Calculated properties

| crystal | symmetry | system | method | remark | surface energy [J/m2] |
|---|---|---|---|---|---|
| tetragonal calcium squarate (CaC4O4) | I41/amd | (110)-oriented surface, film 9.7 angstroms in thickness | DFT (PBEsol) | - | 0.36 |
| tetragonal MgIr2O6 | P42/mnm | (001)-oriented surface, film 4.6 angstroms in thickness | HSE06 hybrid DFT | doubtful: it includes the strain energy of another functional's geometry | 3.22 |
| tetragonal Nb6WPd | I4/mmm | (100)-oriented surface, film 4.6 angstroms in thickness | MACE-MPA-0 (machine-learned potential) | - | 2.04 |
| Mg3PtAu2 | P4/mmm | (110) surface, 9.0 Å film | DFT (PBEsol) | - | 1.10 |